Computed values

r²SCAN on r²SCAN+rVV10 geometries run on O-precovered Ru(0001) (0.25 ML, hcp sites, 2×2), surface Ru atom (bonded to H and 9 Ru; 1.2 Å below the adsorbate-free surface's top heavy atom; one of 2 alike) beside intact adsorbed ZrCp(NMe2)3, at a coverage of 0.99/nm² finished: Bader charge of Ru (ground state) = 0.01 e, Bader charge of Ru (with the core hole, counting its charge) = -0.27 e
r²SCAN on r²SCAN+rVV10 geometries run on bare RuAl(110) surface, surface Ru atom (bonded to 6 Al and 4 Ru, and to Cl and Al of the adsorbate; 0.1 Å above the adsorbate-free surface's top heavy atom; one of 2 alike) beside intact adsorbed AlMeCl2, at a coverage of 1.00/nm² (remark: at best metastable, as a reacted form is lower) finished: Bader charge of Ru (ground state) = -1.76 e, Bader charge of Ru (with the core hole, counting its charge) = -1.53 e